beta-GaAlO$_3$; r²SCAN+rVV10; density 4.92 g/cm³; energy above competing phases 6 meV/atom; cohesive energy 5.82 eV/atom
Cs2Ba2Au7Sn2 (R-3m); GGA-PBE; density 8.74 g/cm³; energy above competing phases 82 meV/atom; cohesive energy 3.00 eV/atom; states at Fermi level 0.46 per eV per atom